Simulation summary

When the (100) surface of SrIn5 in Cmmm (7.0 Å film) is calculated with HISS, the work function is 3.60 eV.

When a (101)-oriented surface of Ti3Sb in I4/mcm (9.3 Å film) is calculated with HSE03, the work function is 3.61 eV.

We ran OFR2 on a (101)-oriented surface of RhLaAsF in P4/nmm (10.9 Å film) and found that its work function is 2.53 eV.

We ran r2SCAN+SOC on a (100)-oriented surface of PdCaBN in P4/nmm (16.8 Å film) and found that its work function is 3.14 eV.

When the (10-10) surface of Fe2Co2PtNi in P-3m1 (14.0 Å film) is calculated with HSEsol, the work function is 4.07 eV.

We ran DFT (r2SCAN) on a (10-10)-oriented surface of Y3AsS2 in P-3m1 (10.2 Å film) and found that its work function is 3.37 eV.

When a (110) film of Al2NiIr2Ru3 (about 8 Å thick (on the ordered crystal's own axes)) is calculated with HSE03, the work function is 5.07 eV.

When a (11-20)-oriented surface of RuTaPb2O6 in R-3 (11.3 Å film) is calculated with DFT (PBEsol), the work function is 4.47 eV.

We ran DFT (r2SCAN) on a sheet of Zr2TaSe6 and found that its work function is 5.09 eV.

When a (001)-oriented surface of GaInZn in C2/m (6.0 Å film) is calculated with rev-vdW-DF2, the work function is 4.21 eV.

When the (001) surface of ZrPdGe in Pnma (11.5 Å film) is calculated with hybrid DFT (HSE06), the work function is 3.51 eV.

When a (101)-oriented surface of Ru4WTi5 in P4/mmm (9.0 Å film) is calculated with DFT (PBEsol), the work function is 3.79 eV.

We ran DFT-LDA on a (100)-oriented surface of Pd2SrP4 in I4/mmm (10.3 Å film) (remark: doubtful) and found that its work function is 4.51 eV.

We ran hybrid DFT (HSE06) on a (11-20)-oriented surface of AgPd2La3 in R-3c (7.7 Å film) (remark: doubtful: the cells may differ in a second way, such as a distortion that only some of them made, so their differences needn't come from the stated change) and found that its work function is 2.83 eV.

We ran DFT (PBEsol) on a (11-20)-oriented surface of ordered Sr0.5Ca0.5Si2 in P-3m1 (7.8 Å film) and found that its work function is 3.65 eV.

When a (101)-oriented surface of Pt2RhTi3 in P4/mmm (10.9 Å film) is calculated with r2SCAN+SOC, the work function is 4.39 eV.